Computed values

- Mg₆Ir (Cmcm): DFT (r2SCAN) γ (most stable face and termination) 0.85 J/m², work function Φ for the most stable facet and termination 3.59 eV
- LaCO (C2/m), interstitial H: r2SCAN+rVV10, against HSE06's band edges trap depth of the deepest defect level, relative to the nearest band edge 1.44 eV, donor CTL below the CB minimum 1.44 eV, acceptor level above the VBM 2.98 eV, formation energy of H_i⁺ at the VBM -1.61 eV
- Bi₄Sb₂Te₃ (P-3m1): hybrid DFT (HSE06) calculated direct band gap 0.52 eV, calculated E_gap with SO coupling 0.00 eV
- Sr2Pd (Pnma), (001) surface: DFT (r2SCAN) specific surface energy 0.38 J/m²
- Ca2In3Sn3 (Pmmm), (111) surface: DFT (r2SCAN) (remark: perhaps lowered by a distortion) specific surface energy 0.54 J/m²
- TlSbCl₄ (P2₁/c): r2SCAN+rVV10 mean atomic volume 28.1 A^3/atom
- La₂SnO (P4/nmm): DFT (r2SCAN) D_calc 6.42 g/cm3, E_hull (compound itself excluded from the hull) -6 meV per atom, energy of cohesion 5.57 eV/atom, density of states at the Fermi level 0.28 per eV per atom
- (10-12) HfBeSi surface (P6₃/mmc): DFT (r2SCAN) work function 4.52 eV
- Y₂Ni₁₅Cu₂ (R-3m): DFT (r2SCAN) formation energy from the elements -0.17 eV/atom
- Rb2SbBr5 (Pnma): r2SCAN+rVV10 formation energy from the elements -1.37 eV/atom
- Zn₂GeSe₄ (I-4): derived from HSE06, and from the study of doping limits (r2SCAN, against HSE06's band edges) energy difference between the n-type and p-type doping limits 1.43 eV
- ScInTe₃ (Cmc2₁): HSE06+D3 magnetic moment 0.00 μB/atom